DFT results

Formula  Symmetry  Case  Functional  Remark  Result
Ag2HgSiS4  Pmn21  electrons  r²SCAN + spin-orbit coupling  -  maximum power factor divided by relaxation time at 900 K with a Seebeck coefficient magnitude of at least 100 μV/K 8.9 ×10¹⁰ W/(m K² s)
2H-MoS2  No. 194  conduction-band electrons  HSE06 + spin-orbit coupling  -  largest ratio of power factor to scattering time at 300 K 32 ×10¹⁰ W/(m K² s); largest ratio of power factor to scattering time at 600 K 74 ×10¹⁰ W/(m K² s); largest ratio of power factor to scattering time at 900 K 110 ×10¹⁰ W/(m K² s)
CdPtF6  No. 148  positive charge carriers (holes)  r²SCAN + spin-orbit coupling  The holes are so heavy that they may hop rather than move in bands, which the calculation assumes  largest ratio of power factor to scattering time at 300 K 5.6 ×10¹⁰ W/(m K² s); largest ratio of power factor to scattering time at 600 K 3.4 ×10¹⁰ W/(m K² s); largest ratio of power factor to scattering time at 900 K 2.4 ×10¹⁰ W/(m K² s)
BaIr4S8  C2/m  electrons  r²SCAN + spin-orbit coupling  The undoped crystal's own electrons and holes change the coefficient by 10 μV/K or more up to 10¹⁹ per cm³ at 900 K, and the second set's often at heavier doping and lower temperature too. Those values hang on the gap, and on giving electrons and holes the same relaxation time. r2SCAN usually makes a gap too narrow. HSE06 gives these bands a gap of 1.61 eV  largest ratio of power factor to scattering time at 300 K 7.6 ×10¹⁰ W/(m K² s); largest ratio of power factor to scattering time at 600 K 13 ×10¹⁰ W/(m K² s); largest ratio of power factor to scattering time at 900 K 13 ×10¹⁰ W/(m K² s)